DFT results

DFT (PBEsol) predicts that CsCl-type cobalt monosilicide [Pm-3m] has a density of states within about 0.2 eV of the Fermi level of 0.894 states/eV per atom, a mean Fermi velocity of 2.425 10⁵ m/s, a spin polarisation near the Fermi level of -53.35 % and a largest spin moment on one atom of 0.473 μB.
optB88-vdW predicts that Cr3Si-type Nb3Sb (-1% (111) biaxial strain) has a density of states within about 0.2 eV of the Fermi level of 0.622 states/eV per atom.